Computed values

UNa₂KBr₆ (R3, no. 146) was studied in r2SCAN+U, where its sizes of spin moments (with spin-orbit coupling, U) equals 2.69 μB and its net spin moment (with spin-orbit coupling) equals 2.90 μB per formula unit.
Within r²SCAN, TaBiSrO₆ (P3̄1c, no. 163) is found to have a distance to the next valence band of 0.00 eV.